Computed values

We ran HSE06 on r²SCAN geometries on cubic SrTiO3 (Pm-3m) with Mo/(Mo+Ti) = 12.5% (2.1×10²¹ cm⁻³) (periodic dopants in the neutral charge state, lattice vectors of the r2SCAN-relaxed undoped host, spin-orbit effects omitted) (remark: not checked against measurements; its carriers are neither clearly free nor bound) and found that its calculated Ē(third-lowest majority-spin in-gap impurity band) − E_VBM is 3.33 eV, its calculated bottom of the third-lowest majority-spin impurity band in the gap (above the valence band edge) is 2.61 eV, its calculated top of the third-lowest majority-spin impurity band in the gap (above the valence band edge) is 3.49 eV, its fractional occupation of the third-lowest majority-spin gap-state band is 4.0 %, its share on Mo of the third-lowest majority-spin impurity band in the gap is 57 % and its share on Mo's neighbors of the third-lowest majority-spin impurity band in the gap is 13 %.